DFT results

- KNaBe2F6 in P1, gap: HSE06, wavelength: 589, thickness: 500: r2SCAN+rVV10 theoretical Kane parameter E_p for the transition across the lowest direct bandgap 0.23 eV
- Bi1 In1 Pb2 in R-3m, No. 166: DFT (r2SCAN) cell volume per atom 30.2 Å3/atom
- MgRhH in I4/mmm: DFT (r2SCAN) crystal density 6.46 g/cm³, cohesive energy per atom 3.63 eV per atom, electronic density of states at the Fermi level N(E_F) 0.212 per eV per atom
- Ar1 H2 Se4 Ti1 in Pmn21, No. 31: r2SCAN+D4 crystal density 3.77 g/cm³, formation energy with respect to competing phases 42 meV atom⁻¹
- CaAl2Si2 in P-3m1: DFT (r2SCAN) crystal density 2.37 g/cm³, formation energy with respect to competing phases -69 meV atom⁻¹, electronic density of states at the Fermi level N(E_F) 0.09 per eV per atom
- CaSmNiO4 in I4mm: DFT (r2SCAN) cell volume per atom 11.8 Å3/atom
- PdTe2 in Pa-3, wavelength: 250, thickness: 10: DFT (PBEsol) lowest plasma energy E_p over electric-field directions 2.89 eV, middle principal plasma frequency normalised by the highest 1, optical reflectivity at a wavelength of 250 nm 47 %, LSPR quality factor −ε′/ε″ (λ = 250 nm) 0.57, perceptual lightness L* 83, a* -2
- As1 Cr1 Te1 in Pmn21, No. 31: r2SCAN+rVV10 site magnetic moment (max.) 2.91 μB, magnetic polarization J 0.53 T, magnitude of the spin polarization at the Fermi level 99 %, energy gain of the FM state over the most stable alternative spin configuration 33.6 meV per magnetic atom
- C2 Hg1 Ir2 La3 in Pmmm, No. 47: r2SCAN+rVV10 transport spin polarisation P_t (negative for minority spin) 0.0 %, √⟨v_F²⟩ 6.42 10⁵ m/s, smallest principal plasma frequency 2.65 eV, ρλ figure of merit 17.3 10⁻¹⁶ Ω m², best-axis resistivity scaling figure of merit ρ_0 × λ 11.2 10⁻¹⁶ Ω m², ρλ along the worst axis 45.1 10⁻¹⁶ Ω m²
- Ag1 Ga1 Hg1 Te3 in Cm, No. 8: HSE06+D3 cell volume per atom 30.7 Å3/atom
- Bi1 Br1 Te1 in P3m1, No. 156: vdW-DF3-opt2 net spin moment 0.00 μ_B/atom
- Cs2 Ge1 Se4 in C2/m, No. 12: r2SCAN+rVV10 m*_DOS,e 2.34 m_e, smallest principal value of the conduction-band effective mass tensor 0.46 m_e, maximum directional electron effective mass 4.02 m_e, CB to CB+1 separation ΔE at the CBM k-point 0.29 eV, m*_DOS,h 1.79 m_e, m_h* along the lightest direction 0.35 m_e